Formula  Symmetry  Case  Method  Electron–hole binding energy of the lowest direct excitonic state [eV]  Excitation energy of the lowest-lying bright excitonic state [eV]  Refractive index n at 589 nm with electron-hole interaction
alpha-CF4  C2/c  at 2 GPa  HSE06+BSE  3.377  9.933  1.380